First-principles data

crystal	space group	system	method	remark	result
tetragonal RbNdTe4(001) surface	No. 125	-	r2SCAN+rVV10	4f levels left out	electron affinity (semilocal DFT) 1.08 eV; VBM depth below vacuum (semi-local functional) 1.50 eV
orthorhombic Sc5Sb4Te(010) surface	No. 71	-	the study of adsorption in BEEF-vdW (on RPBE's structures)	-	standard deviation of the oxygen adsorption energy over the BEEF-vdW ensemble 0.33 eV
Zr15SnO32	P1	(1-31) surface	DFT (r2SCAN)	-	surface energy σ 1.36 J/m²
hexagonal W7MoSe16	No. 187	-	hybrid DFT (HSE06)	-	computed E_gap 1.48 eV
hexagonal ZrTiB4(10-12) surface	No. 191	-	r2SCAN+rVV10	-	WF 4.34 eV
cubic MnCo7	No. 229	-	DFT (r2SCAN)	-	spin polarization of the current (negative for minority spin) 43 %; smallest unscreened plasma frequency for any polarisation direction 7.48 eV; max. eigenvalue of the ωp tensor 7.48 eV; ρ0λ 6.1 10⁻¹⁶ Ω m²; resistivity times electron mean free path along the axis where the product is smallest 6.1 10⁻¹⁶ Ω m²; product of bulk resistivity and mean free path along the least favourable axis 6.1 10⁻¹⁶ Ω m²
rhombohedral Sr3MoO6	No. 148	-	r2SCAN+rVV10	-	ΔHf -2.90 eV/atom
orthorhombic Fe2Ni5Ga	No. 65	-	DFT (r2SCAN)	-	D_calc 8.75 g/cm³; energy relative to the most stable decomposition products 43 meV per atom; cohesive energy 4.58 eV/atom; density of states at the Fermi level 0.68 per eV per atom
tetragonal Ga4GeSb2Te	No. 82	-	hybrid DFT (HSE06)	-	computed E_gap 0.88 eV
orthorhombic zinc silicate	No. 61	-	DFT (r2SCAN)	-	incompressibility 121 GPa
orthorhombic BiMg2O2(PO4)	No. 63	-	DFT (r2SCAN)	-	D_calc 5.21 g/cm³; energy relative to the most stable decomposition products -4 meV per atom; cohesive energy 5.10 eV/atom
triclinic Ca16CN8F7	No. 2	-	hybrid DFT (HSE06)	-	D_calc 2.97 g/cm³; energy relative to the most stable decomposition products 124 meV per atom
monoclinic Rh2AuSn4(20-1) surface	No. 12	-	DFT (r2SCAN)	-	surface energy σ 0.82 J/m²
Bi7NbSb24S48	Cm	-	r2SCAN+rVV10	the magnetic order is undecided	maximum local moment m_max 0.67 Bohr magnetons; saturation magnetization 0.01 T; absolute value of the spin polarization at EF 0.00 %; energy of the lowest non-ferromagnetic order relative to the ferromagnetic state 0.0 meV per magnetic atom
Hf2ZrN4	Cmcm	-	DFT (r2SCAN)	-	minimum site-exchange energy of two unlike atoms 0.30 eV
Na2MgGeO4	Pc	-	hybrid DFT (HSE06)	-	computed Eg (direct) 5.24 eV; computed band gap including spin-orbit coupling 5.14 eV; D_calc 3.20 g/cm³; energy relative to the most stable decomposition products -14 meV per atom
orthorhombic W4GaC2	No. 63	-	DFT (r2SCAN)	-	V/N 12.8 Å3/atom
GaGeTe	R-3m	gap: HSE06, wavelength: 589, thickness: 500	r2SCAN with independent particles and HSE06's gap, at long wavelengths	-	long-wavelength refractive index (IPA) 3.13; long-wavelength birefringence in the independent-particle approximation 0.196
hexagonal Hf2AuN	No. 194	Si_i	DFT (r2SCAN)	-	binding energy of a single interstitial Si atom 1.04 eV; effective volume of one added silicon atom 9.3 Å3; change in total cell magnetisation on addition of one silicon atom 0.00 Bohr magnetons
monoclinic neodymium arsenate(021) surface	No. 14	-	DFT (r2SCAN)	-	surface energy σ 0.79 J/m²
cubic Hf4BN3	No. 221	-	r2SCAN+rVV10	-	magnetization M 0.00 Bohr magnetons per atom
Gd15Cu16VO48	R3	-	hybrid DFT (HSE06)	the magnetic order is undecided	magnetization M 0.06 Bohr magnetons per atom
cubic MgNi3O4(100) surface	No. 221	against: GaAs	r2SCAN+U	from the mean of two faces 0.4 eV apart	VBM depth below vacuum (semi-local functional) 5.27 eV; electron affinity (semilocal DFT) 1.74 eV
monoclinic Be2Sn2SbP3	No. 5	-	DFT (r2SCAN)	-	D_calc 4.49 g/cm³; energy relative to the most stable decomposition products 52 meV per atom; cohesive energy 3.54 eV/atom